HfIn3N4 [Pm-3m], +1.6% biaxial strain in the (110) plane by GFN1-xTB (tight binding) → elastic strain energy 5.321 meV atom⁻¹, average in-plane normal stress (+ tensile, − compressive) 3.497 GPa
Ag3NbS2TeSe [Cm], +2% biaxial strain in the (001) plane by DFT (r2SCAN) → elastic strain energy 3.929 meV atom⁻¹, average in-plane normal stress (+ tensile, − compressive) 1.030 GPa
wurtzite gallium nitride [P6_3mc], +2% biaxial strain in the (10-10) plane by WC → elastic strain energy 10.84 meV atom⁻¹, average in-plane normal stress (+ tensile, − compressive) 7.207 GPa
n = 2 Ruddlesden–Popper Sr3Ti2O7, +1.6% biaxial strain in the (001) plane, other dimensions held by DFT (r2SCAN) → elastic strain energy 7.294 meV atom⁻¹, average in-plane normal stress (+ tensile, − compressive) 5.416 GPa